At the vdW-DF3-opt1 level, Hf8Ga2C3N3 [P-3m1] shows an average DOS within approximately ±0.4 eV of the Fermi level of 0.242 states/eV per atom.

According to BLYP, a neutral Mo-on-Zr antisite defect in MoZrTi2C4 [R3m] (32-site supercell) has an average DOS within approximately ±0.4 eV of the Fermi level of 0.334 states/eV per atom.

According to HISS, a neutral Ga vacancy (next to 6 Ga) in Ga5Zn3 [R-3m] (32-site supercell) has an average DOS within approximately ±0.4 eV of the Fermi level of 0.290 states/eV per atom.

At the OFR2 level, Mo2TaSe4S2 [Cm] shows an average DOS within approximately ±0.4 eV of the Fermi level of 0.356 states/eV per atom.

At the DFT-PBEsol level, a neutral Hf vacancy (next to 5 Hf, 1 Nb and 8 Zn) in Hf4NbZn5 [P4/mmm] (40-atom cell) shows an average DOS within approximately ±0.4 eV of the Fermi level of 0.634 states/eV per atom.

At the DFT-PBEsol level, an Y substitutional on Ti in alpha-AuTi (1 in every 16 substituted) shows an average DOS within approximately ±0.4 eV of the Fermi level of 0.647 states/eV per atom.

At the vdW-DF3-opt2 level, a neutral Sb-on-Ca antisite defect (3-fold site) in Ca5SbP2 [I4/mcm] (32-site supercell) shows an average DOS within approximately ±0.4 eV of the Fermi level of 0.278 states/eV per atom.

According to DFT-PBEsol, a neutral Ti-on-Co antisite defect in Al2CoTi2 [I4mm] (25-site supercell) has an average DOS within approximately ±0.4 eV of the Fermi level of 0.883 states/eV per atom.

At the DFT-r2SCAN level, Al4Cu3Ru [P4/mmm] shows an average DOS within approximately ±0.4 eV of the Fermi level of 0.328 states/eV per atom.

At the optB88-vdW level, NbS2 [P-6m2] shows an average DOS within approximately ±0.4 eV of the Fermi level of 0.733 states/eV per atom.

According to DFT-HSE06, an Al substitutional (12-fold site) in Cr [Pm-3n] (1 in every 32 substituted) has an average DOS within approximately ±0.4 eV of the Fermi level of 0.506 states/eV per atom.

At the DFT-HSE06 level, a neutral Pt-on-Zn antisite defect (5-fold site) in Zn9Pt2Y3 [C2/m] (28-site supercell) shows an average DOS within approximately ±0.4 eV of the Fermi level of 0.390 states/eV per atom.

According to MS1, Ni3RuY2P4 [P-4m2] has an average DOS within approximately ±0.4 eV of the Fermi level of 0.405 states/eV per atom.

At the rev-vdW-DF2 level, WTiMo2Se7S [P1] (close pair) shows an average DOS within approximately ±0.4 eV of the Fermi level of 0.375 states/eV per atom.

According to revTPSS, W [Pm-3n] (remark: doubtful: the average over energy may be far from the value at the Fermi level itself, and can even change the other way) has an average DOS within approximately ±0.4 eV of the Fermi level of 0.430 states/eV per atom.

According to r²SCAN+D4+SOC, rock salt LuSe has an average DOS within approximately ±0.4 eV of the Fermi level of 0.424 states/eV per atom.

At the TM level, a neutral C vacancy (site 2 of 3) in Zr6C5O [C2/m] (36-site supercell) shows an average DOS within approximately ±0.4 eV of the Fermi level of 0.235 states/eV per atom.

At the DFT-PBEsol level, a La substitutional on Y in Mn2YPN [Cmcm] (1 in every 6 substituted) (remark: doubtful) shows an average DOS within approximately ±0.4 eV of the Fermi level of 0.763 states/eV per atom.

According to r²SCAN+rVV10, CoW3Mo2Ta6 [Immm] has an average DOS within approximately ±0.4 eV of the Fermi level of 0.600 states/eV per atom and a Ta6Mo5Co–Ta6W5Co mixing energy (Immm endmembers as reference) of 7.741 meV/atom.

At the DFT-r2SCAN level, a Pb substitutional on Si in Cu6CaSi2 [P4/mmm] (1 in every 8 substituted) shows an average DOS within approximately ±0.4 eV of the Fermi level of 0.281 states/eV per atom.

At the DFT-HSE06 level, TaTi3Ru4 [Im-3m] shows an average DOS within approximately ±0.4 eV of the Fermi level of 0.308 states/eV per atom.

At the DFT-PBEsol level, a neutral In-on-Cu antisite defect (site 2 of 4) in In3Cu8Hf [P1] (36-site supercell) shows an average DOS within approximately ±0.4 eV of the Fermi level of 0.332 states/eV per atom.

According to r²SCAN+SOC, Ga2PdCaSi [C2] has an average DOS within approximately ±0.4 eV of the Fermi level of 0.288 states/eV per atom.

According to DFT-PBEsol, a neutral La-on-Zn antisite defect (8-fold site) in Zn6Au3La2 [P31m] (33-site supercell) has an average DOS within approximately ±0.4 eV of the Fermi level of 0.551 states/eV per atom.

At the WC level, Pd2Pt2WMo [Pmm2] shows an average DOS within approximately ±0.4 eV of the Fermi level of 0.577 states/eV per atom.

At the DFT (LDA) level, Al2Ta3ZrC2 [P3m1] shows an average DOS within approximately ±0.4 eV of the Fermi level of 0.330 states/eV per atom.

At the DFT-HSE06 level, a neutral In vacancy in YPd9In2 [P4/mmm] (24-atom cell) shows an average DOS within approximately ±0.4 eV of the Fermi level of 0.586 states/eV per atom.

At the BLYP level, I substituting for Se in Bi4SeS [P-3m1] (1 in 6) shows an average DOS within approximately ±0.4 eV of the Fermi level of 0.461 states/eV per atom.

According to MS-B86bl, a neutral Ni vacancy (next to 8 Ni and 4 Zn) in ZnNi6Ru [P4/mmm] (32-site supercell) has an average DOS within approximately ±0.4 eV of the Fermi level of 1.301 states/eV per atom.

According to DFT-PBEsol, the neutral Al self-interstitial in Al3Ag2La [P6/mmm] (36-site supercell) has an average DOS within approximately ±0.4 eV of the Fermi level of 0.360 states/eV per atom.

According to DFT-HSE06, Nb2ZrHfN4 [C2/m] has an average DOS within approximately ±0.4 eV of the Fermi level of 0.199 states/eV per atom.

At the DFT-PBEsol level, a neutral Co-on-Al antisite defect (site 1 of 5) in Al9CoMo2 [P1] (36-site supercell) shows an average DOS within approximately ±0.4 eV of the Fermi level of 0.567 states/eV per atom, a total magnetic moment per cell of 0.009 Bohr magnetons and a largest on-site spin moment of 0.017 Bohr magnetons.